Task: estimate the optB88-vdW//r2SCAN+rVV10 result for the reaction C3H9Si* + H2O → C3H10OSi + H* at a full inhibitor layer of (dimethylamino)trimethylsilane (bound by SiMe3(NMe2) + H* → SiC3H9* + C2H7N; 3.0 per nm²) on hydroxylated m-ZrO$_{2}$($\bar{1}$11) with 4.5 bridging OH/nm² (1.33 nm² supercell) (remark: r2SCAN+rVV10 missed its lab check on layers' densities and losses).
Answer: energy of the adsorbed products relative to the separated reactants -0.24 eV, reaction energy from the separated reactants to the separated products 0.78 eV and energy cost of desorbing the volatile by-product 1.03 eV

Task: estimate the DFT (r2SCAN) result for an O atom (bonded to 1 Ga and 2 Zn; 3.64 Å from the defect) at interstitial H (charge +1; as a hydroxyl; nearest metals Ga at 2.4 Å, In at 2.7 Å, Ga at 3.3 Å, Zn at 3.5 Å and Ga at 3.7 Å) in a-InGaZnO$_{4}$ at a low density of 4.75 g/cm³ (remark: such values missed their lab check; a learned potential made the glass).
Answer: ¹⁷O C_Q 4.66 MHz and η$_{Q}$ 0.49

Task: estimate the DFT-PBEsol result for wurtzite-structure GaN containing 8.33 at.% calcium and 8.33 at.% titanium relative to total cations ((0001) epitaxial film, +2% biaxial strain, alloy modeled by one Ga$_{40}$Ca$_{4}$Ti$_{4}$N$_{48}$ SQS) (remark: not checked against measurements).
Answer: static k value perpendicular to the c-axis at fixed strain 12.08 and ε$_{∥}$(0) for E ∥ c at fixed strain 14.30

Task: estimate the r2SCAN ΔSCF on r2SCAN+rVV10 geometries result for an O atom (bonded to H and C, and to Si of the surface) of intact adsorbed iPrOH on dehydrated a-SiO$_{2}$ (strained, exposed Si sites, 1.4 free OH nm⁻²) (at a coverage of 0.69/nm²) (remark: its lab check passed, but had no case like this; one small patch, and a learned potential made the glass; the surface is metastable, as it has a lower form; at best metastable, as a reacted form is lower).
Answer: O 1s XPS binding energy referred to the vacuum level of the surface before adsorption and calibrated to a single measured peak 541.05 eV, O 1s binding energy shift relative to the substrate peak 2.88 eV, initial-state O 1s chemical shift referenced to the substrate signal 2.74 eV and O 1s XPS shift due to final-state effects, measured from the substrate's own peak 0.14 eV

Task: estimate the r2SCAN+rVV10 result for N in place of O at the 180° domain wall on (100) in polar orthorhombic (Pca21) ZrO2 (with the tetragonal pattern kept and the polar layers in register, charge -1, defect at (0.25, 0.75, 0.25) of the non-polar parent's cell, 3-fold O site, one defect per 51 Å² of wall, wall moving with oxygen staying in its cation tetrahedron) (remark: not checked against measurements; the fixed cell favours places midway through a step; depends on the cell's width; uncorrected for its images' field, which can attract the wall).
Answer: barrier to the wall stepping through the defect in the more favourable direction 0.066 eV, E$_{a}$ for the wall step through the defect, harder direction 0.201 eV, overall DW propagation barrier across the defect site (easier direction) 0.275 eV and overall DW propagation barrier across the defect site (harder direction) 0.285 eV

Q: What does r2SCAN+rVV10 on rev-vdW-DF2 geometries give for an ordered monolayer of the phosphonic acid C4H11O3P (R-PO(OH)2 → RPO3H* + ½ H2, R = butyl) on bare Ru(0001) (remark: this kind of calculation missed its lab check)?
A: The grafting density giving the lowest per-molecule energy (of 3.17, 3.97 and 4.54) is 4.54 molecules/nm².

Q: What does r2SCAN+rVV10//rev-vdW-DF2 give for solid Co(C7H10N2)2(C8H5F3NO)2 (C7H10N2 has SMILES CN(C)c1ccncc1, C8H5F3NO has SMILES [O-]C(=Cc1ccccn1)C(F)(F)F) (molecular crystal in the P$\bar{1}$ structure, primitive cell of 1 formula unit) (remark: the same calculation in rev-vdW-DF2 missed its lab check on differences between like compounds; a free molecule has an imaginary mode)?
A: The electronic energy change on sublimation (no vibrational terms) is 247.0 kJ/mol and the molar sublimation enthalpy Δ_subH_m(298 K) is 242.0 kJ/mol.

Task: estimate the r2SCAN+rVV10 result for SiF$_{4}$ adsorbate on a clean TiO$_{2}$(101) substrate (anatase phase) (intact molecule, surface coverage 0.86 nm^-2) (remark: at best metastable, as a reacted form is lower in r2SCAN+rVV10).
Answer: length of the shortest adsorbate-to-surface F-Ti bond 2.10 Å, length of the shortest adsorbate-to-surface Si-O bond 1.73 Å and largest change in Si–F bond distance upon adsorption 0.165 Å